Simulation summary

HSE06 run on In₈P₃As₅ [R3m, No. 160], neutral As vacancy defect (site 5 of 5), 48-atom cell finished: computed largest energy gap near the Fermi level = 0.262 eV, computed energy gap between occupied and unoccupied states = 0.000 eV, largest single-site spin moment (m_max) = 0.098 μ_B
r2SCAN run on RbCu2Br3 [Cmcm], neutral Cu interstitial, 24-atom cell finished: computed largest energy gap near the Fermi level = 0.946 eV, computed energy gap between occupied and unoccupied states = 0.042 eV
DD-RSH-CAM run on rhombohedral BiAlO3 [R3c] finished: computed largest energy gap near the Fermi level = 4.533 eV, computed energy gap between occupied and unoccupied states = 4.533 eV
GW (G₀W₀@r²SCAN) run on BeInAlSe₄ [I-4, No. 82], neutral Be vacancy defect, 56-atom cell finished: computed largest energy gap near the Fermi level = 1.783 eV, computed energy gap between occupied and unoccupied states = 1.783 eV